RuSi (Pm-3m), Be on Ru's site by RPBE on r2SCAN geometries (remark: not checked against measurements) → solution energy (against bulk Be and bulk Ru) 2.69 eV
TaN (P$\bar{6}$m2, hexagonal), Sc$_\text{Ta}$ defect by PBEsol on r2SCAN geometries (remark: not checked against measurements) → solution energy (against bulk Sc and bulk Ta) -0.09 eV
ZrSi$_2$ (Cmcm, orthorhombic), Ti$_\text{Si}$ defect, most stable of the symmetry-inequivalent sites, chemical-potential limits from the pure elements or the onset of spontaneous vacancies, other compounds neglected by RPBE on r2SCAN geometries (remark: not checked against measurements) → solution energy (Zr-rich, Ti from bulk Ti) -0.22 eV, solution energy (Si-rich, Ti from bulk Ti) 0.61 eV
Al$_2$Au (Fm$\bar{3}$m, cubic), Bi$_\text{Au}$ defect, chemical-potential range limited by precipitation of the pure elements or by vacancies forming spontaneously, without other compounds as competing phases by optB86b-vdW on r2SCAN geometries (remark: not checked against measurements) → solution energy (Au-rich, Bi from bulk Bi) 2.81 eV, solution energy (Al-rich, Bi from bulk Bi) 1.49 eV
potassium interstitial in amorphous Ta$_{40}$W$_{35}$Si$_{25}$, largest interstitial voids as initial sites, relaxed, arithmetic mean over sites by RPBE on r2SCAN geometries (remark: not checked against measurements; a learned potential made the glass) → solution energy (against bulk K) 6.11 eV
Mo$_3$Si (Pm$\bar{3}$n, cubic), Ni$_\text{Mo}$ defect by PBEsol on r2SCAN geometries (remark: not checked against measurements) → solution energy (against bulk Ni and bulk Mo) 1.25 eV
AlRh (Pm$\bar{3}$m, cubic), Au$_\text{Rh}$ defect by r²SCAN (remark: not checked against measurements) → solution energy (against bulk Au and bulk Rh) 2.56 eV
Al$_3$Ni$_2$ (P$\bar{3}$m1, trigonal), Hf$_\text{Ni}$ defect, chemical-potential range limited by precipitation of the pure elements or by vacancies forming spontaneously, without other compounds as competing phases by PBEsol on r2SCAN geometries (remark: not checked against measurements; may not be converged with the cell's size) → solution energy (Ni-rich, Hf from bulk Hf) 3.95 eV, solution energy (Al-rich, Hf from bulk Hf) 2.39 eV
PtAl2 (Fm-3m), Ti on Pt's site, rich limits set by the pure elements or spontaneous vacancies, ignoring other compounds by optB86b-vdW on r2SCAN geometries (remark: not checked against measurements) → solution energy (Pt-rich, Ti from bulk Ti) 4.27 eV, solution energy (Al-rich, Ti from bulk Ti) 1.62 eV
nickel interstitial in amorphous HfAl$_2$O$_5$, charge state 0, ground-state site in each structural model, averaged over models by PBEsol on r2SCAN geometries (remark: not checked against measurements; a learned potential made the glass) → solution energy (against bulk Ni) 1.82 eV, solution energy (against a free Ni atom) -3.64 eV
NbB2 (P6/mmm), Mg on Nb's site by optB86b-vdW on r2SCAN geometries (remark: not checked against measurements) → solution energy (against bulk Mg and bulk Nb) 0.92 eV
AlRu (Pm$\bar{3}$m, cubic), Ir$_\text{Ru}$ defect by optB86b-vdW on r2SCAN geometries (remark: not checked against measurements) → solution energy (against bulk Ir and bulk Ru) -0.86 eV
TiB$_2$ (P6/mmm, hexagonal), Y$_\text{Ti}$ defect by PBEsol on r2SCAN geometries (remark: not checked against measurements; may not be converged with the cell's size) → solution energy (against bulk Y and bulk Ti) 2.84 eV
Ti2AlC (P63/mmc), Re on Al's site by PBEsol on r2SCAN geometries (remark: not checked against measurements) → solution energy (against bulk Re and bulk Al) 2.10 eV
Ta5N6 (P63/mcm), O trapped at a vacancy of N, O next to 5 Ta and 1 N, including the vacancy's formation, O taken from H2O with release of H2, removed N referred to the pure element by r²SCAN (remark: not checked against measurements; the real crystal is probably full of vacancies, unlike this ideal one) → solution energy (without zero-point energy) 1.22 eV, solution energy (with zero-point energy) 0.99 eV
Ta$_2$N (P$\bar{3}$1m, trigonal), W$_\text{i}$ defect by optB86b-vdW on r2SCAN geometries (remark: not checked against measurements) → solution energy (against bulk W) 7.66 eV
TiSi (Pnma, orthorhombic), Ir$_\text{Ti}$ defect by RPBE on r2SCAN geometries (remark: not checked against measurements) → solution energy (against bulk Ir and bulk Ti) 1.68 eV
interstitial Mn solute atom in organically modified silicate glass (SiCOH) with two methyl groups to every three Si, charge state 0, ground-state site in each structural model, averaged over models by PBEsol on r2SCAN geometries (remark: not checked against measurements; the glass is a bond-switching model) → solution energy (against bulk Mn) 3.40 eV, solution energy (against a free Mn atom) -1.15 eV
Nb$_2$N (P$\bar{3}$1m, trigonal), Zn$_\text{i}$ defect by RPBE on r2SCAN geometries (remark: not checked against measurements; it pushes an atom of N off its site) → solution energy (against bulk Zn) 4.68 eV
Ag (Fm$\bar{3}$m, cubic), C$_\text{i}$ defect, lowest-energy site, C coordinated by 6 Ag, relative to C in diamond by RPBE on rescaled r2SCAN geometries (remark: the same calculation in r2SCAN missed its lab check on heats of solution) → solution energy (without zero-point energy) 4.01 eV
Nb$_4$N$_3$ (I4/mmm, tetragonal), Ta$_\text{i}$ defect by optB86b-vdW on r2SCAN geometries (remark: not checked against measurements; it pushes an atom of Nb off its site) → solution energy (against bulk Ta) 7.46 eV
TiSi2 (Cmcm), P trapped at a vacancy of Si, the lowest of the inequivalent Si sites, P next to 2 Si and 6 Ti, including the vacancy's formation, P taken from PH3 with release of H2, removed Si referred to the pure element by r²SCAN (remark: not checked against measurements) → solution energy (without zero-point energy) -0.06 eV, solution energy (with zero-point energy) -0.24 eV
Ru2Al3 (I4/mmm), interstitial P, most stable site, P next to 2 Al and 4 Ru, P taken from P2 gas by RPBE on rescaled r2SCAN geometries (remark: not checked against measurements) → solution energy (without zero-point energy) 1.61 eV, solution energy (with zero-point energy from r2SCAN) 1.67 eV
IrSi (Pnma, orthorhombic), F bound to the Ir vacancy, F neighboring 1 Si and 1 Ir, vacancy creation included, reference states: F$_2$(g) for added F, elemental iridium for removed Ir by PBEsol on rescaled r2SCAN geometries (remark: not checked against measurements) → solution energy (without zero-point energy) 0.14 eV, solution energy (with zero-point energy from r2SCAN) 0.18 eV